DFT results

1. TaCuSe2 (P6_3mc, No. 186): DFT (PBEsol) density of states within about 0.2 eV of the Fermi level 0.060 states/eV per atom
2. Sb3AlP3As (Amm2): DFT (PBEsol) energy of formation 0.00 eV/atom
3. BaMg3Te4 (P6_3/mmc, No. 194): DD-RSH-CAM calculated smallest direct gap 2.159 eV
4. Cd4SSeTe2 (R3m): DFT (PBEsol) lowest optical phonon at the zone centre (negative if imaginary) 23.45 cm⁻¹